Compound	Space group	Case	Theory	Frequency below which heat is carried (50%) [cm-1]	Frequency below which heat is carried (90%) [cm-1]
CuPt-ordered In2AsP	No. 160	at 300 kelvin	r2SCAN+rVV10	37	73
MgTm2Se4	No. 227	at 300 kelvin	r2SCAN+rVV10	30	75
SnRhCuS4	No. 74	at 300 kelvin	DFT-r2SCAN	45	119
Mg5CaSe6	No. 12	at 300 kelvin	DFT-r2SCAN	61	132
VMn2F6	No. 136	at 300 kelvin	r2SCAN+U	75	184
In5As3Se3	No. 25	at 600 kelvin	r2SCAN+rVV10	36	108
ZnSiTeO6	No. 163	at 600 kelvin	DFT-r2SCAN	83	388
InGa7O12	P-1	at 600 K	DFT-r2SCAN	64	189
magnesium germanium nitride	No. 8	at 600 kelvin	DFT-r2SCAN	110	253
Pb4ZrTi3O12	I4mm	at 300 K	DFT-r2SCAN	50	353
SnGeSe2	Pmn21	at 600 K	r2SCAN+rVV10	42	100
HgZnTe2	P-4m2	at 300 K	r2SCAN+rVV10	33	78